Simulation summary

vdW-DF-cx run on (100)-oriented ZrYGe surface (No. 129), 8.3 Å thick (remark: doubtful: it includes the strain energy of another functional's geometry) finished: surface energy = 1.80 J/m^2
optPBE-vdW run on (001)-oriented Mo8W2Ta surface (No. 12), 11.9 Å thick (remark: doubtful: it includes the strain energy of another functional's geometry) finished: surface energy = 3.30 J/m^2
LDA run on (110)-oriented HfY4N5 surface (No. 87), 10.7 Å thick (remark: doubtful: it includes the strain energy of another functional's geometry) finished: surface energy = 2.08 J/m^2
SOGGA run on (100)-oriented TiWO4 surface (No. 18), 7.0 Å thick (remark: doubtful: it includes the strain energy of another functional's geometry) finished: surface energy = 1.41 J/m^2
PBEsol run on (110)-oriented ordered TiIn0.8Ga0.2 surface (No. 123), 6.2 Å thick finished: surface energy = 1.49 J/m^2
PBEsol run on (010)-oriented Ba4TeI4 surface (No. 12), 4.9 Å thick finished: surface energy = 0.32 J/m^2
MACE-MPA-0 (machine-learned potential) run on (11-20)-oriented SnInCu6 surface (No. 187), 13.6 Å thick finished: surface energy = 0.91 J/m^2
HSE06 run on (001)-oriented Sn2Ca4N surface (No. 141), 21.5 Å thick (remark: doubtful: it includes the strain energy of another functional's geometry) finished: surface energy = 0.53 J/m^2
SevenNet-0 (machine-learned potential) run on (110)-oriented Ag5Ti2 surface (No. 139), 4.1 Å thick finished: surface energy = 1.09 J/m^2
r2SCAN run on (100)-oriented PdLaGe2Si surface (No. 107), 4.4 Å thick finished: surface energy = 0.90 J/m^2
PBEsol+SOC run on (110)-oriented AlRhFeHf surface (No. 216), 4.3 Å thick finished: surface energy = 2.23 J/m^2
PBEsol run on (10-10)-oriented CoNbP surface (No. 189), 10.4 Å thick finished: surface energy = 2.89 J/m^2
PBEsol run on (100)-oriented HfBa2Se4 surface (No. 139), 12.8 Å thick finished: surface energy = 0.42 J/m^2
SG4 run on ZrTi4Ir (C2/m), (010) surface, 9.0 Å film (remark: doubtful: it includes the strain energy of another functional's geometry) finished: surface energy = 2.00 J/m^2
PBEsol run on (100)-oriented VNa2KSe4 surface (No. 121), 7.5 Å thick finished: surface energy = 0.17 J/m^2
r²SCAN+rVV10+SOC run on (100)-oriented AlHf2Si2 surface (No. 71), 9.6 Å thick finished: surface energy = 2.06 J/m^2
PET-OMat-S (machine-learned potential) run on IrNi (I41/amd), (100) surface, 3.6 Å film finished: surface energy = 2.40 J/m^2
vdW-DF-cx run on Pt2AuCu (P63/mmc), (11-20) surface, 6.9 Å film (remark: doubtful: it includes the strain energy of another functional's geometry) finished: surface energy = 2.32 J/m^2
WC run on (010)-oriented In5Au3Sb surface (No. 44), 7.0 Å thick (remark: doubtful: it includes the strain energy of another functional's geometry) finished: surface energy = 0.68 J/m^2
vdW-DF-cx run on (010)-oriented SnCdTlKTe4 surface (No. 23), 16.8 Å thick (remark: doubtful: it includes the strain energy of another functional's geometry) finished: surface energy = 0.30 J/m^2
PET-OMat-S (machine-learned potential) run on Pd8AuZn2 (C2/m), (001) surface, 11.8 Å film finished: surface energy = 1.49 J/m^2
BEEF-vdW run on TaW5Mo4 (P4/mmm), (110) surface, 4.5 Å film (remark: doubtful: it includes the strain energy of another functional's geometry) finished: surface energy = 3.07 J/m^2
HISS run on VIrGa (P-62m), (10-10) surface, 12.4 Å film (remark: doubtful: it includes the strain energy of another functional's geometry) finished: surface energy = 2.84 J/m^2
SevenNet-0 (machine-learned potential) run on (010)-oriented IrSbAs surface (No. 14), 9.5 Å thick finished: surface energy = 0.77 J/m^2